First-principles data

When Y2O3 (space group Ia-3, No. 206) (C-type structure, uniaxial tensile stress along [110]) is calculated with HSE06 on r2SCAN geometries (remark: the same calculation in r2SCAN missed its lab check), the tensile σ_ideal (estimated at r2SCAN ε_peak) is 18.7 GPa.

When the pure Ir (fcc) Σ9 (221)[1-10] symmetric tilt boundary (elongated perpendicular to the interface at 0 K, in-plane lattice constrained, 76-site bicrystal, least width 5.4 Å, interfaces separated by 13 Å, 450 eV cutoff) is calculated with DFT (r2SCAN) (remark: not checked against measurements; usually a few % past an instability), the ideal tensile strength (ITS, max. normal stress) is 33.0 GPa.

We ran DFT (r2SCAN) on an ordered alloy with Sc on 1 of 16 Mo sites in Mo (space group Im-3m) (neutral Mo15Sc cell of symmetry Pm-3m, in tension along [100], other stresses relaxed) (remark: not checked against measurements; earlier instabilities weren't tested) and found that its ideal tensile strength (first maximum of the true stress) is 28.9 GPa, its ε_eng at peak tensile stress is 13.9 % and its solute-induced relative change in the host's ideal strength in tension is -8.5 %.

When Al3Ta (space group I4/mmm, No. 139) (D0_22, constant P = 4 GPa, tension ∥ [100], other stress components relaxed, stress and strain relative to the hydrostatically compressed cell) is calculated with DFT-PBEsol (remark: not checked against measurements; in r2SCAN an instability sets in before the peak), the ideal tensile strength (first maximum of the true stress) is 22.2 GPa and the ε_eng at peak tensile stress is 13.8 %.

We ran DFT (r2SCAN) on a perfect crystal of CsCl-type RhAl (tensile strain along the normal of (111), 0 K, laterally clamped with no shear, minimum cell that admits no slip) (remark: not checked against measurements) and found that its ideal tensile strength (ITS, max. normal stress) is 31.2 GPa.

When an ordered alloy with scandium at a site fraction x = 1/8 on the titanium sublattice of TiN (space group Fm-3m, No. 225) (neutral Ti7ScN8 cell of symmetry Fm-3m, in tension along [100], other stresses relaxed) is calculated with DFT-PBEsol (remark: not checked against measurements; earlier instabilities weren't tested; the pure host has one before its peak), the ideal tensile strength (first maximum of the true stress) is 34.6 GPa, the ε_eng at peak tensile stress is 15 % and the solute-induced relative change in the host's ideal strength in tension is -2.6 %.

When SnCu3 (space group Pmmn, No. 59) (D0a with b < c < a, tensile loading in the [001] direction, remaining five stress components at zero) is calculated with DFT-PBEsol (remark: the same calculation in r2SCAN missed its lab check), the ideal tensile strength (first maximum of the true stress) is 6.76 GPa.

When HfSi2 (space group Cmcm, No. 63) (C49 (axes c < a < b), relaxed uniaxial tension in the [100] direction) is calculated with RPBE (remark: the same calculation in r2SCAN missed its lab check; in r2SCAN an instability sets in before the peak), the ideal tensile strength (first maximum of the true stress) is 20.9 GPa.